DFT results

We ran LAK on HfBeSi (space group P6_3/mmc) (r2SCAN-relaxed structure) and found that its product of bulk resistivity and electron mean free path for current along a, with constant mean free path is 42.3 ×10⁻¹⁶ Ω m², its (ρ₀λ)_c, constant mean free path is 41.1 ×10⁻¹⁶ Ω m² and its ρ·λ (constant-MFP model, with ρ taken as 3/Tr σ) is 41.9 ×10⁻¹⁶ Ω m². We ran harmonic transition-state theory on r2SCAN+rVV10//rev-vdW-DF2 on Al(acac)I* + I* formation from Al(acac)I2* at the Al/Co-terminated (110) facet of CoAl (acac: acetylacetonate) (remark: the same calculation in rev-vdW-DF2 missed its lab check on barriers; an adsorbate has partly split; the barrier may be far too high, as the path may not begin at the reactant's lowest pose; the slab's lower magnetic state isn't used) and found that its log10(k_f/s⁻¹) at 200 °C is 0.4, its log10(k_f/s⁻¹) at 300 °C is 2.2 and its log10(k_f/s⁻¹) at 400 °C is 3.5. When gaseous SiCl3(NHiPr) is calculated with PBE0-D3(BJ), the shortest Si-Cl bond in the coordination sphere of the central atom is 2.033 Å, the maximum Si-Cl distance between the central atom and its ligands is 2.044 Å, the Si-N internuclear separation (center-ligand) is 1.673 Å, the q(Si) of the central atom, IAO is 1.24 e and the Bader charge of the central Si atom is 3.02 e. We ran DFT-r2SCAN on a Zn atom (bonded to 4 O at 1.91 to 2.12 Å) in amorphous In-Ga-Zn oxide (In:Ga:Zn = 1:1:2) (defect-free, quenched sample 3) (remark: such values missed their lab check; a learned potential made the glass; the sign means little, as η is near 1) and found that its electric quadrupole interaction constant C_Q(⁶⁷Zn) is -16.8 MHz and its quadrupole asymmetry parameter η is 0.99. We ran LAK on r2SCAN geometries on an In atom (neighbours O at 2.10, 2.11, 2.24 and 2.42 Å; nearest metal Zn at 2.99 Å; 2.18 Å from the defect) with the most spin in its sphere at an O vacancy (charge +1; the missing O was bonded to 2 In, 1 Ga and 1 Zn; nearest metals Zn at 2.2 Å, In at 2.2 Å, In at 2.4 Å, Ga at 2.8 Å and Zn at 3.2 Å) in amorphous InGaZnO4 (remark: not checked against measurements; a learned potential made the glass; it may ionize in a larger cell; the isotropic part lacks core polarization; this form is never the stable one in HSE06) and found that its isotropic part of the ¹¹⁵In hyperfine tensor is 3212 MHz, its weakest principal hyperfine coupling to the indium-115 nucleus is 3145 MHz, its middle eigenvalue of the In-115 hyperfine matrix (ordered by magnitude) is 3149 MHz and its principal ¹¹⁵In hyperfine coupling constant of greatest magnitude is 3342 MHz. When wurtzite Al0.67Sc0.33N containing 12.5 at.% yttrium relative to total cations (zero stress, one Al26Sc16Y6N48 special quasirandom structure (SQS)) is calculated with r2SCAN+rVV10 (remark: not checked against measurements), the a-axis lattice parameter is 3.368 Å and the c-axis length is 5.000 Å. We ran B2GP-PLYP-D3(BJ)//ωB97X-D3(BJ) on the gas-phase electron-impact dissociative ionization e + W(CO)(NO) → W(NO)⁺ + CO + 2e (remark: not checked against measurements; spin-contaminated; a ground state's spin is unsure) and found that its E_th (thermochemical, 0 K) is 9.93 eV. When the dissociation of Al(Me-amd)I* into AlI* and Me-amd* on Al/Rh-terminated RhAl(110) (Me-amd: N,N'-dimethylacetamidinate) is calculated with rev-vdW-DF2 (remark: DFT didn't follow the whole path), the Al-N bond length in the transition state (breaking bond) is 2.84 Å, the abs(ν_imag) at the TS, rigid slab is 65 cm⁻¹, the net Bader charge on the adsorbate in the activated complex is 0.00 e and the ZPE correction to the forward barrier is 0.01 eV.